DFT results

orthorhombic FeCoB (Ima2, #46)
functional: SCAN
remark: doubtful: it includes the strain energy of another functional's geometry
energy of mixing from Fe2B and Co2B in the I4/mcm structure: -24.48 meV/atom

orthorhombic FeCo₃B₂ (Fmm2, #42)
functional: HSEsol
remark: doubtful: the cell and its end members may not have kept one structure
energy of mixing from Fe2B and Co2B in the I4/mcm structure: -58.76 meV/atom